Calculated properties

Formula & Symmetry & Method & Remark & Bulk modulus [GPa] \\
\hline
GaAlSe2 & P-6m2 & rev-vdW-DF2 & - & 30 \\
tetragonal Mg$_{2}$La$_{2}$Sb$_{2}$O & No. 139 & r2SCAN meta-GGA & - & 72 \\
triclinic CaLaMg$_{4}$Cu$_{4}$ & No. 2 & PET-OMat-S (machine-learned potential) & - & 47 \\
tetragonal Re$_{3}$FeCo$_{4}$ & No. 139 & DFT (PBEsol) & - & 316 \\
trigonal Li$_{3}$AcAs$_{2}$ & No. 164 & SevenNet-l3i5 (machine-learned potential) & - & 44 \\
tetragonal MgSc$_{2}$CSn & No. 123 & r2SCAN meta-GGA & - & 98 \\
orthorhombic TiV$_{5}$ & No. 65 & r2SCAN meta-GGA & - & 173 \\
Cs2TeO2F4 & I4/mmm & r2SCAN meta-GGA & - & 17 \\
orthorhombic Y$_{2}$Fe$_{3}$CoGe$_{4}$ & No. 21 & MACE-MPA-0 (machine-learned potential) & - & 116 \\
monoclinic HfSn$_{4}$S$_{8}$Se$_{2}$ & No. 12 & PET-OMat-S+D3(BJ) (machine-learned potential) & - & 33 \\
trigonal HfCrCN & No. 156 & MACE-MPA-0 (machine-learned potential) & not the ground state & 211 \\
trigonal TiW$_{3}$S$_{7}$Te & No. 156 & rVV10 & - & 55 \\
rhombohedral Pb$_{2}$STe & No. 166 & r2SCAN meta-GGA & - & 49 \\
tetragonal Ru$_{2}$NiPtSi$_{2}$ & No. 123 & SevenNet-l3i5 (machine-learned potential) & - & 255 \\
tetragonal Ti$_{2}$InAl & No. 123 & HSE06 hybrid DFT & - & 115 \\
orthorhombic CaZn & No. 62 & MACE-MPA-0 (machine-learned potential) & - & 33 \\